Formula & Symmetry & Theory & Result \\
\hline
RaFe$_{2}$Se$_{3}$ & Pm & r²SCAN+rVV10 & mean Bader basin volume V$_{Bader}$ of Ra 32.0 Å^3; mean Bader basin volume V$_{Bader}$ of Fe 12.6 Å^3; mean Bader basin volume V$_{Bader}$ of Se 31.9 Å^3 \\
AgHgPS3 & Cc & r²SCAN & heat of formation -0.20 eV/atom \\
Ca2Ag3Ge & Fmmm & r²SCAN & reflectivity at 450 nm 61 %; reflectivity at 550 nm 57 %; reflectivity at 633 nm 62 %; reflectivity at 650 nm 63 % \\
Sc$_{5}$Co$_{2}$Al$_{4}$ & Pbam & r²SCAN & DOS(E$_{F}$) 0.46 per eV per atom \\
orthorhombic OsB2 & Pmmn & r²SCAN & stiffness matrix element C$_{11}$ 569 GPa; stiffness matrix element C$_{12}$ 179 GPa; stiffness matrix element C$_{13}$ 129 GPa; stiffness matrix element C$_{22}$ 596 GPa; stiffness matrix element C$_{23}$ 186 GPa; stiffness matrix element C$_{33}$ 790 GPa \\
Y2TeS2 & P-3m1 & r²SCAN+rVV10 & volume per atom 26.3 Å3/atom \\
Ca$_{2}$CuZn$_{2}$As$_{3}$ & P6$_{3}$/mmc & r²SCAN & B/G 1.55; compressional wave velocity 4.98 km/s; v$_{t}$ 2.93 km/s; average sound speed v$_{avg}$ 3.25 km/s; Debye temperature 354 K; minimum lattice thermal conductivity 0.81 W m⁻¹ K⁻¹ \\
Au$_{2}$Ga & P2$_{1}$/m & r²SCAN & Im ε$_{inter}$ at ħω = 3 eV 9.5; Im ε$_{inter}$ at ħω = 5 eV 5.1 \\
La$_{6}$Pt$_{13}$Ga$_{4}$ & Im$\bar{3}$m & r²SCAN & heat of formation -1.12 eV/atom \\
Cs$_{2}$EuV$_{4}$O$_{12}$ & P4/mmm & r²SCAN & per-atom electron population of the occupied V(3d) states 3.0; mean energy of the filled vanadium 3d states measured from the Fermi level -6.06 eV; per-atom electron population of the occupied O(2p) states 4.8; mean energy of the filled oxygen 2p states measured from the Fermi level -5.11 eV \\
Hf$_{2}$Co$_{3}$Si$_{4}$ & Pbcn & r²SCAN & heat of formation -0.70 eV/atom \\
Sn$_{3}$Sb$_{2}$As & I4/mmm & r²SCAN+rVV10 & Sn-5s N(E$_{F}$) per eV per Sn atom 0.11; Sn-5p N(E$_{F}$) per eV per Sn atom 0.22; Sb-5s N(E$_{F}$) per eV per Sb atom 0.030; Sb-5p N(E$_{F}$) per eV per Sb atom 0.35; As-4s N(E$_{F}$) per eV per As atom 0.030; As-4p N(E$_{F}$) per eV per As atom 0.28 \\